At the DD-r2SCANH with spin-orbit coupling level, CuHg2AlS4 (I-42m) shows a computed band-gap energy of 1.41 eV.

At the r2SCAN level, the (10-11) facet of Ni2Si3 (P63/mmc) (NM calculation) shows a surface energy of 1.75 J/m2.

At the r2SCAN level, the (213) facet of BeSiSb2 (I-42d) (remark: may be polar) shows a surface energy of 0.94 J/m2.

According to r2SCAN+U, Y2W2O7 (I41/a) has a formation enthalpy of -2.94 eV/atom.